Within DFT (r2SCAN), mercury substituting for aluminum in purple plague (AuAl2) (space group Fm-3m) (1 in every 16 substituted) is found to have a cell parameter a of 6.049 Å, an average of the 4 shortest interatomic distances from the doping site of 2.743 Å and a relative change in volume per atom of 1.917 %. Within r²SCAN+D3(BJ), trigonal Pt5S5Se4Te (space group P3m1) is found to have a cell parameter a of 3.669 Å and a unit-cell edge length c of 25.80 Å. Within DFT (r2SCAN), F substituting for O (site 2 of 8) in Ga3AlSiO8 (space group Cm) (1 in 16) is found to have a cell parameter a of 12.34 Å, a b of 2.919 Å, a unit-cell edge length c of 9.321 Å, an average of the 3 shortest interatomic distances from the doping site of 1.992 Å and a relative change in volume per atom of 3.004 %. Within DFT (r2SCAN), gallium substituting for aluminum (12-fold site) in tetragonal CaRhAl5 (space group P4/mmm) (1 in every 20 substituted) is found to have a cell parameter a of 4.288 Å, a unit-cell edge length c of 6.886 Å, an average of the 12 shortest interatomic distances from the doping site of 3.020 Å and a relative change in volume per atom of -0.121 %. Within DFT (r2SCAN), Cl substituting for S in CdZn2STe2 (space group Imm2) (1 in 5) is found to have a cell parameter a of 4.329 Å, a b of 4.314 Å, a unit-cell edge length c of 18.08 Å and a relative change in volume per atom of 2.752 %. Within DFT (r2SCAN), iodine substituting for selenium (site 3 of 4) in monoclinic MgZn2SSe2 (space group Cm) (1 in every 8 substituted) is found to have a cell parameter a of 21.07 Å, a b of 4.069 Å, a unit-cell edge length c of 7.037 Å, an average of the 4 shortest interatomic distances from the doping site of 2.852 Å and a relative change in volume per atom of 4.259 %. tetragonal Ga2NbPO8 (space group P-4) was studied in hybrid DFT (HSE06), where its cell parameter a equals 5.326 Å, its unit-cell edge length c equals 7.988 Å, its density equals 2.867 g/cc, its mean nearest-neighbour distance equals 1.694 Å and its average distance between Nb and its 4 nearest neighbours equals 1.822 Å. Within DFT (r2SCAN), rhombohedral Cd6HgS3Te4 (space group R3m) is found to have a cell parameter a of 4.433 Å and a unit-cell edge length c of 76.09 Å. Within r²SCAN+rVV10, chlorine substituting for sulfur (site 1 of 3) in trigonal Ti3InS6 (space group P-3m1) (1 in every 24 substituted) is found to have a cell parameter a of 3.403 Å, a unit-cell edge length c of 19.74 Å, an average of the 3 shortest interatomic distances from the doping site of 2.535 Å and a relative change in volume per atom of 0.544 %. rhombohedral Hf6TiC4N3 (space group R3m) was studied in DFT (r2SCAN), where its cell parameter a equals 3.226 Å and its unit-cell edge length c equals 55.08 Å. Within DFT (PBEsol), Zr6Mn7 (space group R-3m) is found to have a cell parameter a of 4.876 Å, a unit-cell edge length c of 28.75 Å, a density of 7.842 g/cc, a mean nearest-neighbour distance of 2.607 Å and a minimum interatomic distance of 2.425 Å. A sheet of CuBi was studied in DFT (r2SCAN), where its cell parameter a equals 4.241 Å, its b equals 5.127 Å and its z_max − z_min of the atomic positions equals 4.975 Å. trigonal Ge3Zr2TiO9 (space group P3) was studied in hybrid DFT (HSE06), where its cell parameter a equals 5.686 Å and its unit-cell edge length c equals 7.265 Å. Within DFT (PBEsol), LiLaAg2P2 (space group P-3m1) is found to have a cell parameter a of 4.261 Å, a unit-cell edge length c of 6.917 Å, a density of 6.465 g/cc, a mean nearest-neighbour distance of 2.645 Å and a minimum interatomic distance of 2.544 Å. Within DFT (r2SCAN), bismuth substituting for germanium (site 2 of 2) in orthorhombic Zn3Ga2Ge3N8 (space group Cmm2) (1 in every 6 substituted) is found to have a cell parameter a of 6.476 Å, a b of 6.446 Å, a unit-cell edge length c of 9.198 Å, an average of the 4 shortest interatomic distances from the doping site of 2.217 Å and a relative change in volume per atom of 3.793 %. P substituting for N (6-fold site) in CaTiN2 (space group Pmmn) (1 in 16) was studied in DFT (r2SCAN), where its cell parameter a equals 3.747 Å, its b equals 3.851 Å, its unit-cell edge length c equals 7.706 Å, its average distance from the dopant site to its nearest neighbor equals 2.273 Å and its relative change in volume per atom equals 4.074 %.